Computed values

Q: What does r²SCAN give for SnGeO4 (Cmmm)?
A: The crystal elongation from the Wulff construction is 1.17, the flatness of the minimum-surface-energy crystal shape is 1.03, the dominant facet family's share of the equilibrium crystal shape (ECS) area is 19 %, the Wulff-averaged surface energy is 1.42 J/m^2, the ΔE_f (5 nm particle) is -1.675 eV/atom and the sphericity of the Wulff shape is 0.96.

Task: estimate the r²SCAN result for MnPd7 (Fm-3m).
Answer: crystal elongation from the Wulff construction 1, flatness of the minimum-surface-energy crystal shape 1, dominant facet family's share of the equilibrium crystal shape (ECS) area 55 %, Wulff-averaged surface energy 1.64 J/m^2, ΔE_f (5 nm particle) -0.005 eV/atom and sphericity of the Wulff shape 0.95

Q: What does r²SCAN give for Sc3CoC4 (Immm)?
A: The crystal elongation from the Wulff construction is 1.01, the flatness of the minimum-surface-energy crystal shape is 1.209, the Wulff-averaged surface energy is 1.73 J/m^2, the ΔE_f (5 nm particle) is -0.374 eV/atom and the sphericity of the Wulff shape is 0.88.

Q: What does r²SCAN give for Sc4GeTe3 (Cmmm)?
A: The crystal elongation from the Wulff construction is 1.07, the flatness of the minimum-surface-energy crystal shape is 1.01, the dominant facet family's share of the equilibrium crystal shape (ECS) area is 68 %, the Wulff-averaged surface energy is 0.502 J/m^2, the ΔE_f (5 nm particle) is -1.154 eV/atom and the sphericity of the Wulff shape is 0.81.

Task: estimate the r²SCAN result for ZrFeCo (Imma).
Answer: crystal elongation from the Wulff construction 1.022, flatness of the minimum-surface-energy crystal shape 1, dominant facet family's share of the equilibrium crystal shape (ECS) area 29 %, Wulff-averaged surface energy 2.32 J/m^2, ΔE_f (5 nm particle) 0.048 eV/atom and sphericity of the Wulff shape 0.98

Q: What does r²SCAN give for hexagonal CaHf₃N₄ (P6₃/mmc, No. 194)?
A: The crystal elongation from the Wulff construction is 1, the flatness of the minimum-surface-energy crystal shape is 1.041, the dominant facet family's share of the equilibrium crystal shape (ECS) area is 60 %, the Wulff-averaged surface energy is 1.79 J/m^2, the ΔE_f (5 nm particle) is -1.673 eV/atom and the sphericity of the Wulff shape is 0.93.

Q: What does r2SCAN+rVV10 give for tetragonal BiCu₃Se₄ (I4̄2m, No. 121)?
A: The crystal elongation from the Wulff construction is 1, the flatness of the minimum-surface-energy crystal shape is 1.052, the dominant facet family's share of the equilibrium crystal shape (ECS) area is 59 %, the Wulff-averaged surface energy is 0.43 J/m^2, the ΔE_f (5 nm particle) is -0.135 eV/atom and the sphericity of the Wulff shape is 0.93.

Task: estimate the r²SCAN result for inverse spinel Mg2TiO4 (Imma).
Answer: crystal elongation from the Wulff construction 1.05, flatness of the minimum-surface-energy crystal shape 1.011, dominant facet family's share of the equilibrium crystal shape (ECS) area 39 %, Wulff-averaged surface energy 1.21 J/m^2, ΔE_f (5 nm particle) -3.028 eV/atom and sphericity of the Wulff shape 0.88

Task: estimate the r2SCAN+rVV10 result for orthorhombic Hf₂Al₃ (Fdd2, No. 43).
Answer: crystal elongation from the Wulff construction 1.05, flatness of the minimum-surface-energy crystal shape 1.022, dominant facet family's share of the equilibrium crystal shape (ECS) area 22 %, Wulff-averaged surface energy 2.14 J/m^2, ΔE_f (5 nm particle) -0.181 eV/atom and sphericity of the Wulff shape 0.96

Task: estimate the r²SCAN result for Zr3As (P42/n).
Answer: crystal elongation from the Wulff construction 1, flatness of the minimum-surface-energy crystal shape 1.01, dominant facet family's share of the equilibrium crystal shape (ECS) area 17 %, Wulff-averaged surface energy 1.76 J/m^2, ΔE_f (5 nm particle) -0.552 eV/atom and sphericity of the Wulff shape 0.97

Q: What does r2SCAN+D4 give for trigonal Er₂SbI₂ (P3̄m1, No. 164)?
A: The crystal elongation from the Wulff construction is 1, the flatness of the minimum-surface-energy crystal shape is 5.82, the dominant facet family's share of the equilibrium crystal shape (ECS) area is 72 %, the Wulff-averaged surface energy is 0.19 J/m^2 and the ΔE_f (5 nm particle) is -1.371 eV/atom.

Q: What does r²SCAN give for Ti3P-type Nb₃Si (P4₂/n, No. 86)?
A: The crystal elongation from the Wulff construction is 1.07, the flatness of the minimum-surface-energy crystal shape is 1, the dominant facet family's share of the equilibrium crystal shape (ECS) area is 30 %, the Wulff-averaged surface energy is 2.431 J/m^2, the ΔE_f (5 nm particle) is -0.159 eV/atom and the sphericity of the Wulff shape is 0.96.

Q: What does r2SCAN+rVV10 give for LaZrSbO6 (P312)?
A: The crystal elongation from the Wulff construction is 1, the flatness of the minimum-surface-energy crystal shape is 1.21, the dominant facet family's share of the equilibrium crystal shape (ECS) area is 73 %, the Wulff-averaged surface energy is 1.22 J/m^2, the ΔE_f (5 nm particle) is -2.824 eV/atom and the sphericity of the Wulff shape is 0.93.

Q: What does r²SCAN give for AgNb14O36 (Immm)?
A: The crystal elongation from the Wulff construction is 1.06, the flatness of the minimum-surface-energy crystal shape is 1.01, the dominant facet family's share of the equilibrium crystal shape (ECS) area is 24 %, the Wulff-averaged surface energy is 0.894 J/m^2, the ΔE_f (5 nm particle) is -2.660 eV/atom and the sphericity of the Wulff shape is 0.91.

Task: estimate the r²SCAN result for tetragonal KRh₂P₂ (I4/mmm, No. 139).
Answer: crystal elongation from the Wulff construction 1, flatness of the minimum-surface-energy crystal shape 2.42, dominant facet family's share of the equilibrium crystal shape (ECS) area 39.3 %, Wulff-averaged surface energy 0.69 J/m^2, ΔE_f (5 nm particle) -0.728 eV/atom and sphericity of the Wulff shape 0.83

Task: estimate the r²SCAN result for cubic Cr₂Co₂₁B₆ (Fm3̄m, No. 225).
Answer: crystal elongation from the Wulff construction 1, flatness of the minimum-surface-energy crystal shape 1, Wulff-averaged surface energy 2.63 J/m^2, ΔE_f (5 nm particle) 0.117 eV/atom and sphericity of the Wulff shape 0.98

Q: What does r²SCAN give for trigonal CaMg₂N₂ (P3̄m1, No. 164)?
A: The crystal elongation from the Wulff construction is 1, the flatness of the minimum-surface-energy crystal shape is 1.18, the dominant facet family's share of the equilibrium crystal shape (ECS) area is 78 %, the Wulff-averaged surface energy is 1.02 J/m^2, the ΔE_f (5 nm particle) is -0.861 eV/atom and the sphericity of the Wulff shape is 0.843.

Task: estimate the r2SCAN+rVV10 result for Na2Cu(C3H2O3N3)4·6H2O (P-1).
Answer: crystal elongation from the Wulff construction 1.24, flatness of the minimum-surface-energy crystal shape 1.94, dominant facet family's share of the equilibrium crystal shape (ECS) area 35 %, Wulff-averaged surface energy 0.34 J/m^2, ΔE_f (5 nm particle) -0.836 eV/atom and sphericity of the Wulff shape 0.83

Q: What does r²SCAN give for orthorhombic NiCu₃ (Cmmm, No. 65)?
A: The crystal elongation from the Wulff construction is 1.04, the flatness of the minimum-surface-energy crystal shape is 1.03, the dominant facet family's share of the equilibrium crystal shape (ECS) area is 26 %, the Wulff-averaged surface energy is 1.783 J/m^2, the ΔE_f (5 nm particle) is 0.219 eV/atom and the sphericity of the Wulff shape is 0.95.

Task: estimate the r2SCAN+rVV10 result for AlS (R3m).
Answer: crystal elongation from the Wulff construction 1 and dominant facet family's share of the equilibrium crystal shape (ECS) area 78 %

Q: What does r2SCAN+rVV10 give for rhombohedral HfBr (R3̄m, No. 166)?
A: The crystal elongation from the Wulff construction is 1, the flatness of the minimum-surface-energy crystal shape is 6.41, the dominant facet family's share of the equilibrium crystal shape (ECS) area is 77 %, the Wulff-averaged surface energy is 0.36 J/m^2, the ΔE_f (5 nm particle) is -0.988 eV/atom and the sphericity of the Wulff shape is 0.55.

Task: estimate the r²SCAN result for trigonal NiRh₂F₉ (P321, No. 150).
Answer: crystal elongation from the Wulff construction 1.06, flatness of the minimum-surface-energy crystal shape 1, dominant facet family's share of the equilibrium crystal shape (ECS) area 90 %, Wulff-averaged surface energy 0.51 J/m^2, ΔE_f (5 nm particle) -1.781 eV/atom and contribution of {0001} to the surface area of the equilibrium crystal shape (ECS) 6.2 %

Q: What does r2SCAN+rVV10 give for tetragonal Fe₄Co₅ (I4/mmm, No. 139)?
A: The crystal elongation from the Wulff construction is 1.04, the flatness of the minimum-surface-energy crystal shape is 1, the Wulff-averaged surface energy is 2.984 J/m^2, the ΔE_f (5 nm particle) is 0.119 eV/atom and the sphericity of the Wulff shape is 0.96.

Q: What does r²SCAN give for V3AlC2 (P63/mmc)?
A: The crystal elongation from the Wulff construction is 1.17, the flatness of the minimum-surface-energy crystal shape is 1, the dominant facet family's share of the equilibrium crystal shape (ECS) area is 41 %, the Wulff-averaged surface energy is 2.39 J/m^2, the ΔE_f (5 nm particle) is -0.399 eV/atom and the sphericity of the Wulff shape is 0.92.

Task: estimate the r²SCAN result for orthorhombic CsUSbO₆ (Imma, No. 74) (remark: with most of the surface rearranged).
Answer: crystal elongation from the Wulff construction 1.09, flatness of the minimum-surface-energy crystal shape 1.03, Wulff-averaged surface energy 0.906 J/m^2 and ΔE_f (5 nm particle) -2.362 eV/atom

Task: estimate the r2SCAN+rVV10 result for rhombohedral CaSb₂Te₄ (R3̄m, No. 166).
Answer: crystal elongation from the Wulff construction 1, flatness of the minimum-surface-energy crystal shape 2.647, dominant facet family's share of the equilibrium crystal shape (ECS) area 58 %, Wulff-averaged surface energy 0.27 J/m^2, ΔE_f (5 nm particle) -0.515 eV/atom and sphericity of the Wulff shape 0.76

Task: estimate the r²SCAN result for tetragonal RhIn₂ (P4/mmm, No. 123).
Answer: crystal elongation from the Wulff construction 1.06, flatness of the minimum-surface-energy crystal shape 1, dominant facet family's share of the equilibrium crystal shape (ECS) area 46 %, Wulff-averaged surface energy 0.91 J/m^2, ΔE_f (5 nm particle) -0.268 eV/atom and sphericity of the Wulff shape 0.93

Q: What does r²SCAN give for tetragonal MnGaGe (P4/nmm, No. 129)?
A: The crystal elongation from the Wulff construction is 1.13, the flatness of the minimum-surface-energy crystal shape is 1, the dominant facet family's share of the equilibrium crystal shape (ECS) area is 51 %, the Wulff-averaged surface energy is 1.00 J/m^2, the ΔE_f (5 nm particle) is 0.011 eV/atom and the sphericity of the Wulff shape is 0.95.

Q: What does r2SCAN+rVV10 give for monoclinic Cu₅Sn₂Te₇ (C2, No. 5)?
A: The crystal elongation from the Wulff construction is 1.03, the flatness of the minimum-surface-energy crystal shape is 1, the dominant facet family's share of the equilibrium crystal shape (ECS) area is 24 %, the Wulff-averaged surface energy is 0.531 J/m^2, the ΔE_f (5 nm particle) is -0.044 eV/atom and the sphericity of the Wulff shape is 0.95.

Q: What does r2SCAN+rVV10 give for monoclinic Hf₂TiC₂ (C2/m, No. 12)?
A: The crystal elongation from the Wulff construction is 1.1, the flatness of the minimum-surface-energy crystal shape is 1.002, the dominant facet family's share of the equilibrium crystal shape (ECS) area is 33 %, the Wulff-averaged surface energy is 2.30 J/m^2, the ΔE_f (5 nm particle) is -0.613 eV/atom and the sphericity of the Wulff shape is 0.86.

Task: estimate the r²SCAN result for orthorhombic TiB (Pnma, No. 62).
Answer: crystal elongation from the Wulff construction 1.06, flatness of the minimum-surface-energy crystal shape 1.01, dominant facet family's share of the equilibrium crystal shape (ECS) area 24 %, Wulff-averaged surface energy 3.059 J/m^2, ΔE_f (5 nm particle) -0.637 eV/atom and sphericity of the Wulff shape 0.95

Task: estimate the r²SCAN result for hexagonal Nb₃AsTe₃ (P6₃/m, No. 176).
Answer: crystal elongation from the Wulff construction 1, flatness of the minimum-surface-energy crystal shape 1.01, dominant facet family's share of the equilibrium crystal shape (ECS) area 78 %, Wulff-averaged surface energy 0.67 J/m^2, ΔE_f (5 nm particle) -0.504 eV/atom and sphericity of the Wulff shape 0.93